trigonal MgPb₂Se₃(101̄0) surface (space group P3̄m1, no. 164), 10.8 Å film / SG4 (remark: doubtful: it includes the strain energy of another functional's geometry) / specific surface energy: 0.50 J m-2
orthorhombic BSF (space group Amm2, no. 38), neutral Li interstitial, 24-atom cell / r²SCAN+D3(BJ) (remark: doubtful: the moment doesn't fit the electron count, so bands are partly filled on this k-mesh) / net magnetic moment of the simulation cell (spin only): 0.594 Bohr magnetons / maximum spin magnetic moment on a single atom: 0.051 Bohr magnetons